Formula; Space group; System; Functional; Remark; Result
Ga9Ni2Sr; P6/mmm; -; HSE12s; -; density of states within about 0.4 eV of the Fermi level 0.275 states/eV per atom
Ni5Ir4; I4/mmm; neutral Ir vacancy (V_{Ir}), simulation box of 27 atoms; AM05; -; density of states within about 0.4 eV of the Fermi level 1.565 states/eV per atom
ZnSnO3; R32; -; DFT (PBEsol); doubtful; "mean electronic relative permittivity 4.907; long-wavelength refractive index (mean over directions) 2.215"
Zn5RhY6(010) surface; Cmmm; d_slab = 22.2 Å; r2SCAN meta-GGA; -; work function 3.57 eV
In4AlP2Sb3; Imm2; -; DFT (PBEsol); -; volume 29.5 Å³ per atom
AlNiP; -; (110) slab, approximately 12 Å thick, indexed in the ordered unit cell, with In on the outermost Al sites; r2SCAN meta-GGA; -; work function 4.29 eV
ordered Ge2.75Si0.25C; Pm; B on the C site (B_{C}) (site 1 of 4), sublattice concentration 1/8; DFT (PBEsol); doubtful; substitution energy -1.25 eV
Co5IrSc6(010) surface; Cmmm; d_slab = 6.6 Å; r²SCAN+rVV10; doubtful: it includes the strain energy of another functional's geometry; surface energy 2.10 J/m²
PtRu5; P-62m; neutral Ru vacancy (V_{Ru}) (next to 3 Pt and 9 Ru), 36-atom simulation cell, Ru-rich chemical potentials; r2SCAN meta-GGA; -; defect formation energy 2.37 eV
KAuSe; Cmcm; (010) surface, 12.2 Å film; r2SCAN meta-GGA; -; ionization potential 4.51 eV
Al2Pd4Mg3; P-3m1; neutral Mg vacancy (V_{Mg}) (8-fold site), simulation box of 36 atoms; TM; -; density of states within about 0.4 eV of the Fermi level 0.396 states/eV per atom
BiKO3; Pn-3; neutral O vacancy (V_{O}) (2-fold site), pure-element reservoirs, 60-atom supercell; SCAN+rVV10; doubtful: it includes the strain energy of another functional's geometry; defect formation energy 1.95 eV